First-principles data

Crystal & Symmetry & experiment & Method & Formation energy from the elements [eV per atom] \\
\hline
LiZnPS4 & I-4 & - & DFT-r2SCAN & -0.79 \\
silver bismuth selenide (AgBiSe2) & No. 43 & AgBiSe2 (P-3m1): formation enthalpy -94.1 kJ/mol (298 K, EMF) & r2SCAN+D4 & -0.29 \\
RaPoO3 & R3c & - & DFT-HSE06 & -1.72 \\
PbBr2Cl2 & No. 12 & - & r2SCAN+rVV10 & -0.82 \\
LuNi2In7 & I4/mmm & - & DFT-r2SCAN & -0.30 \\
Cd4GeI4 & No. 82 & - & r2SCAN+rVV10 & -0.37 \\
SrTaO3F & No. 36 & - & DFT-r2SCAN & -3.49 \\
LiInGeS4 & No. 74 & - & r2SCAN+rVV10 & -0.72 \\